Computed values

Experiment gives Sc2O3 (cubic, Ia-3) a density of 3.91 g/cm³ (single crystal). When Sc2O3 [R-3c] is calculated with GGA-PBE, the theoretical density is 3.853 g/cc, the average nearest-neighbour interatomic distance is 2.074 Å, the unit cell dimension a is 5.361 Å, the c is 14.33 Å and the average distance from Sc to its 6 nearest neighbors is 2.143 Å.